Simulation summary

Compound, Symmetry, Theory, Result
GaFeMgO4, P4_122, "r²SCAN, with HSE06's ε∞", highest phonon frequency at Γ with the non-analytical term correction 744 cm-1
K3MoO4, Pmn21, "r²SCAN, with HSE06's ε∞", highest phonon frequency at Γ with the non-analytical term correction 789 cm-1
VMg2O3, Immm, "r²SCAN+U, with HSE06's ε∞", highest phonon frequency at Γ with the non-analytical term correction 702 cm-1; highest principal index of refraction 1.97
Ca2Mn(OH)6, P21/c, "r²SCAN+U, with HSE06's ε∞", highest phonon frequency at Γ with the non-analytical term correction 3765 cm-1; Δn(0) 1.04
RbO3, P2_1/c, "r²SCAN, with HSE06's ε∞", highest phonon frequency at Γ with the non-analytical term correction 1087 cm-1; Δn(0) 0.324
V2NaO4, Pmmn, "r²SCAN+U, with HSE06's ε∞", highest phonon frequency at Γ with the non-analytical term correction 745 cm-1; highest principal index of refraction 2.57
V2NbO6, P1, "r²SCAN+U, with HSE06's ε∞", highest phonon frequency at Γ with the non-analytical term correction 910 cm-1; highest principal index of refraction 2.38
WHo3O7, C222_1, "r²SCAN+U, with HSE06's ε∞", highest phonon frequency at Γ with the non-analytical term correction 845 cm-1; highest principal index of refraction 2.07
Ti4Fe6O15, P-1, "r²SCAN+U, with HSE06's ε∞", highest phonon frequency at Γ with the non-analytical term correction 747 cm-1; highest principal index of refraction 2.63
CoZn2TeO6, C2/c, "r²SCAN+U, with PBEsol+U's ε∞", highest phonon frequency at Γ with the non-analytical term correction 756 cm-1; Δn(0) 0.39
NbBa3O6, P1, "r²SCAN+rVV10, with HSE06's ε∞", highest phonon frequency at Γ with the non-analytical term correction 751 cm-1; summed width of the hyperbolic frequency windows 422 cm-1
NiBiO3, P-1, "r²SCAN+U, with HSE06's ε∞", highest phonon frequency at Γ with the non-analytical term correction 589 cm-1; highest principal index of refraction 2.65